Simulation summary

NiCu3 in Pm-3m, (110) surface, ending in half a plane of NiCu over 2 Cu | r²SCAN | γ_surf: 2.03 J/m2
Ni3Tl2S2 in R-3m, (10-11) surface, ending in half a plane of NiTl over S | r²SCAN | γ_surf: 0.79 J/m2
WMo3 in Cmcm, (110) surface, ending in 2 Mo over WMo | r²SCAN | γ_surf: 3.18 J/m2
Sr2CoSbO6(0 0 1) surface in C2/m, monoclinic, top layer half a plane of Co, then O | r2SCAN+U | γ_surf: 1.29 J/m2
LaMgCuP2 in P3m1, (11-20) surface, ending in LaMgCuP2 over LaMgCuP2 | r²SCAN | γ_surf: 0.99 J/m2
Na4CoO4 in P-1, (110) surface, ending in Na over O | r2SCAN+U | γ_surf: 0.60 J/m2
Ba4O3(01-12) surface in R-3m, rhombohedral, top layer Ba, then half a plane of O, Ba and O | r2SCAN+rVV10 | γ_surf: 0.62 J/m2
silver tetrafluoroborate(1 0 0) surface in Pnma, orthorhombic, top layer F, then 2 F (out of 3 F), B, F (out of 3 F), Ag and F | r²SCAN | γ_surf: 0.39 J/m2
NdIrIn2 in Cmcm, (010) surface, ending in Nd over 2 In | r²SCAN | γ_surf: 0.93 J/m2
NaCl-type potassium hydride(2 1 0) surface, top layer KH, then KH | r²SCAN | γ_surf: 0.27 J/m2
Co3Ga2Ge(1 1 0) surface in Cmmm, orthorhombic, top layer half a plane of Ge, then Co | r²SCAN | γ_surf: 1.64 J/m2
α-copper niobate(0 0 1) surface, top layer O, then 2 O | r²SCAN | γ_surf: 0.90 J/m2
SrMgSn(0 0 1) surface in Pnma, orthorhombic, top layer Sr, then Sn | r²SCAN | γ_surf: 0.73 J/m2
TaRuSb(1 0 0) surface in F-43m, cubic, top layer half a plane of Ru, then TaSb | r²SCAN | γ_surf: 2.29 J/m2
Mg2Cd2TeSe3(1 0 1) surface in C2, monoclinic, top layer Mg, then Cd2TeSe3 | r2SCAN+rVV10 | γ_surf: 0.50 J/m2
KNa2FeO3(0 0 1) surface in Pnma, orthorhombic, top layer 2 Na, then O | r2SCAN+U | γ_surf: 1.01 J/m2
K3AuSn4(0 1 0) surface in Pmmn, orthorhombic, top layer K, then Sn | r²SCAN (remark: The ionisation energy lies outside the usual range, so it may be wrong) | γ_surf: 0.25 J/m2
Li8PtO6(2-1-13) surface in R-3, rhombohedral, top layer Li, then Li, Li and O | r²SCAN | γ_surf: 1.10 J/m2
CaCr2O4 in Pnma, (001) surface, ending in O over CaO | r2SCAN+U | γ_surf: 1.83 J/m2
Ti2Ta2C3 in C2/m, (001) surface, ending in Ti over C | r²SCAN | γ_surf: 2.39 J/m2
Sc5SeS5(0 1 0) surface in C2/m, monoclinic, top layer Sc5SeS5, then Sc5SeS5 | r²SCAN | γ_surf: 0.52 J/m2
Pt2ZnAl in P4/mmm, (001) surface, ending in half a plane of Zn over Pt | r²SCAN | γ_surf: 1.43 J/m2
Ruddlesden-Popper Sr3Mn2O7(0 0 1) surface, top layer O, then Sr | r2SCAN+U | γ_surf: 0.63 J/m2
Ruddlesden-Popper dicalcium manganate(1 1 0) surface in I41/acd, tetragonal, top layer O, then Ca4Mn2O6 | r2SCAN+U | γ_surf: 1.30 J/m2
Sc6O(0001) surface in P-31m, trigonal, top layer 3 Sc, then O | r²SCAN | γ_surf: 1.36 J/m2
MnP-type cobalt arsenide(1 0 1) surface, top layer As, then Co2As | r²SCAN | γ_surf: 1.07 J/m2
Mg4Ag3(1 0 3) surface in I4/mmm, tetragonal, top layer half a plane of Ag, then Mg, Mg, Ag and Ag | r²SCAN | γ_surf: 1.08 J/m2
L12 YIn3(1 1 0) surface, top layer half a plane of In, then YIn | r²SCAN | γ_surf: 0.85 J/m2
CuTi2O2(PO4)2(1 0 0) surface in P21/c, monoclinic, top layer half a plane of Cu, then O | r²SCAN | γ_surf: 0.82 J/m2
Al(OH)2I·2H2O(0 1 0) surface in C2/c, monoclinic, top layer 2 H, then 2 O | r2SCAN+rVV10 | γ_surf: 0.30 J/m2
CaCrOTe2 in C2/m, (100) surface, ending in Ca over OTe | r²SCAN | γ_surf: 0.52 J/m2
AgMg2InS4(1 0 1) surface in I-42m, tetragonal, top layer half a plane of Ag, then S | r²SCAN | γ_surf: 0.63 J/m2